Simulation summary

| Formula | Symmetry | System | Theory | Remark | Lowest optical phonon frequency at Γ (imaginary shown as negative) [1/cm] |
|---|---|---|---|---|---|
| BLiN₂Zn | I4̄m2, #119 | - | DFT (LDA) | - | 223.2 |
| Ir3Ni4 | Imm2 | - | SevenNet-0 (machine-learned potential) | - | 41.98 |
| Br₆GaInMn | P312, #149 | - | DFT (LDA) | - | 34.72 |
| AuPdTi₈Zn₂ | I4/mmm, #139 | - | PET-OMAD-S (machine-learned potential) | - | 41.93 |
| C₆Si₅Sn₃ | R3m, #160 | - | PET-MAD-S 1.6 (machine-learned potential) | - | 13.28 |
| Al₆CrZr | P4/mmm, #123 | - | DFT-PBEsol | - | 150.8 |
| CrF₆Pt | P3̄1c, #163 | - | DFT-PBEsol | - | -123.2 |
| Ga₂Ir₂Sn | P3̄m1, #164 | - | DFT-PBEsol | - | 85.62 |
| LaNaO₆Ti₂ | P4/mmm, #123 | - | MACE-MPA-0 (machine-learned potential) | - | -40.22 |
| C₄Hf₂NbSi | P3m1, #156 | - | MACE-MPA-0 (machine-learned potential) | - | 50.66 |
| LaFe2C2 | I4/mmm | - | DFT-PBEsol | - | 105.0 |
| AuMnPd | I4mm, #107 | - | DFT-PBEsol | not the ground state | 134.2 |
| FePt₉V₂ | P4/mmm, #123 | - | PET-OMat-S (machine-learned potential) | - | 61.25 |
| Ge₄HfRu₆ | P6̄m2, #187 | - | PET-OMat-S (machine-learned potential) | - | 49.59 |
| rock-salt CCr | - | biaxially strained by -3% in the (001) plane | DFT (r2SCAN) | doubtful | 335.6 |
| Ag₂Co₃Cu₂ | I4mm, #107 | - | EAM (force field) | - | 60.85 |